trigonal MoSiC2 in P3m1, #156 by DFT (PBEsol) => elastic constant C33 461.0 GPa, elastic constant C44 74.06 GPa, Poisson's ratio (Hill average) 0.304, longitudinal speed of sound in a polycrystal 8.194 km/s, transverse speed of sound in a polycrystal 4.350 km/s, elastic Debye temperature 641.6 K
tetragonal Mg-In compound MgIn3 in P4/mmm, #123, starting from the P4/mmm structure by DFT (LDA) => elastic constant C33 65.58 GPa, elastic constant C44 11.41 GPa, Poisson's ratio (Hill average) 0.384, longitudinal speed of sound in a polycrystal 3.086 km/s, transverse speed of sound in a polycrystal 1.340 km/s, elastic Debye temperature 156.9 K
t-Se by MS2 => elastic constant C33 74.13 GPa, elastic constant C44 12.94 GPa, Poisson's ratio (Hill average) 0.249; vs observed: C33 76.1 GPa (trigonal, single crystal, 298 K), C44 14.9 GPa (hexagonal, single crystal, 300 K), Poisson's ratio 0.27 (trigonal, isotropic value calculated from elastic data)
tetragonal gallium aluminum antimonide (Ga2AlSb3) in I-4m2, #119 by DFT (PBE) => elastic constant C33 73.32 GPa, elastic constant C44 36.25 GPa, Poisson's ratio (Hill average) 0.235, Vickers hardness (empirical estimate) 4.396 GPa, longitudinal speed of sound in a polycrystal 4.174 km/s, transverse speed of sound in a polycrystal 2.455 km/s